Calculated properties

| Compound | Space group | System | Method | Remark | Result |
|---|---|---|---|---|---|
| CaMoO₄ | - | (001) thin film, about 8 Å thick | r2SCAN meta-GGA | - | valence band maximum below the vacuum level 7.79 eV |
| KFe₂As₂ | No. 139 | (101) surface, 7.2 Å film | DFT (PBE) | - | workfunction 3.92 eV |
| FeAsS | No. 14 | (100) surface, 10.4 Å film | DFT (PBEsol) | doubtful | valence band maximum below the vacuum level 4.76 eV |
| ZrCuSn₂ | No. 129 | (100) surface, 6.2 Å film | DFT (PBEsol) | - | workfunction 4.34 eV |
| Ti₂SnO₆ | No. 21 | - | WC | - | effective mass of electrons 3.04 m₀ |
| NaPd₃O₄ | No. 223 | - | DFT (PBEsol) | - | electronic density of states near the Fermi level (within about 0.4 eV) 0.448 states/eV per atom |
| Rb₂Mg₈YLuSb₈ | No. 12 | - | HSE06@PBE | - | computed bandgap 0.81 eV |
| pyrite-type CdSe₂ | - | point defect I_{Se}, 1 in 16 | DFT (PBEsol) | - | cell spin magnetic moment 0.999 μB; largest atomic spin magnetic moment 0.351 μB |
| CoNi₃Si₈ | No. 47 | - | DFT (PBEsol) | - | a 3.787 Å; lattice parameter b 5.355 Å; c 7.570 Å |
| ordered Ge₀.₅Si₀.₅O₂ | No. 109 | - | DFT (PBEsol) | - | effective mass of electrons 0.34 m₀ |
| hexagonal close-packed Ni | - | (0001) surface, 4.0 Å film | DFT-LDA | - | electronic density of states near the Fermi level (within about 0.2 eV) 1.921 states/eV per atom; spin polarization near the Fermi level -80.25 %; largest atomic spin magnetic moment 0.633 μB |
| In₂AlN₂P | No. 156 | - | DFT-LDA | - | electronic density of states near the Fermi level (within about 0.4 eV) 0.069 states/eV per atom |